| formula | space group | case | method | remark | result |
|---|---|---|---|---|---|
| SiH3F adsorbed on Co/Si-terminated CoSi(100) | - | - | rev-vdW-DF2 | some starts fell apart, so it may be short-lived | adsorption-induced change in zero-point energy 0.01 eV; net adsorbate charge (Bader partitioning of the electron density) -0.07 e; ΔΦ (after minus before adsorption) at one adsorbate per 1.17 nm² 0.41 eV; highest adsorbate normal-mode frequency (harmonic approximation) 2109 cm^-1 |
| CsCl-type LiPd | - | structure optimized with r2SCAN | r2SCAN + Boltzmann transport with a constant relaxation time | this method missed its lab check on Hall coefficients for a constant mean free path | weak-field ordinary Hall coefficient at 295 K -1.45 ×10⁻¹⁰ m³/C |
| dangling bond on a silicon atom with two nitrogen and one oxygen nearest neighbors, in the vicinity of the Si$_{4}$O$_{5}$N$_{2}$/Si(001) interface | - | 1.9 Å into the amorphous Si4O5N2 from interface 1, total charge 0, reaction: Si• + H2O → Si-OH + H | HISS | one path at one site in one model; an end point may not be fully relaxed; the path dips below its start; not checked against measurements | energy of the initial state with respect to the neutral dangling bond plus free H$_{2}$O -0.26 eV |
| dipalladium silicide | P-62m, hexagonal | freestanding [0001]-oriented nanowire, 0.96 nm in diameter,, periodic Pd$_{12}$Si$_{6}$ cell of 18 atoms, current parallel to the wire, at 300 K | PBEsol on rescaled r2SCAN geometries | not checked against measurements | ballistic conductance G$_{b}$ 6.69 G₀; ballistic Landauer conductance per cross-sectional area G/A 0.722 ×10¹⁵ S/m²; (G$_{bal}$/A)/(G$_{bal}$/A)_bulk 1.51; conductivity ratio σ/σ$_{bulk}$ assuming equal, constant relaxation times 1.25 |
| CHC-covered Al-terminated Al$_{3}$Ti(110) | - | in-plane cell area 1.4 nm² | optB88-vdW//rev-vdW-DF2 | not checked against measurements; the surface itself rearranges | adlayer formation energy per adsorbate at 4.3/nm², with gaseous CH$_{4}$ and H$_{2}$ as reference states 2.77 eV; adlayer formation energy per adsorbate at 5.0/nm², with gaseous CH$_{4}$ and H$_{2}$ as reference states 2.78 eV; adlayer formation energy per adsorbate at 5.7/nm², with gaseous CH$_{4}$ and H$_{2}$ as reference states 2.85 eV; adlayer formation energy per adsorbate at 7.1/nm², with gaseous CH$_{4}$ and H$_{2}$ as reference states 2.96 eV |
| otherwise H-covered Si0.25Ge0.75(001)-2×1 | - | reaction Ge2H6(g) → GeH3* + GeH3* (dissociative adsorption) at the two atoms of one dimer (bare Si and bare Si), 2.51 nm² cell | r2SCAN+rVV10 | one random arrangement of the alloy | TS bond distance Ge-Si, shorter of the two bonds formed in the reaction 2.75 Å; distance between Ge and Si at the transition state, the longer of two bonds the reaction forms 2.96 Å; d(Ge–Ge) at the TS (bond cleaved) 2.62 Å; lower bound on the TS imaginary frequency 214 cm^-1 |
| amorphous In-Ga-Zn oxide (In:Ga:Zn = 4:1:1) | - | O atom (bonded to 3 In and 1 Ga at 2.00 to 2.42 Å), defect-free, quenched sample 4 | r2SCAN with semicore states | such values missed their lab check; a learned potential made the glass | C_Q (e²qQ/h) of ¹⁷O -3.80 MHz |
| perovskite CaTiO$_{3}$ with 1 Ti replaced by Y and 1 O by F in a supercell of 8 formula units | - | lowest-energy config. found, stress = 0, SG P1, pseudocubic a ≤ b ≤ c | r2SCAN+rVV10 | not checked against measurements; the cell is polar, so this may be a frozen ferroelectric's response; includes local shifts around the defects | ionic polarization P$_{ion}$ (nominal charges) 9.4 μC cm⁻² |